DFT results

| Compound | Space group | System | Theory | Result |
|---|---|---|---|---|
| AlSbO<sub>4</sub> | #152 | +1.5% (0001) biaxial strain | DFT-PBE | cell volume per atom 17 Å³ per atom |
| LiCoSc<sub>2</sub> | #225 | - | WC | compression modulus 81 GPa |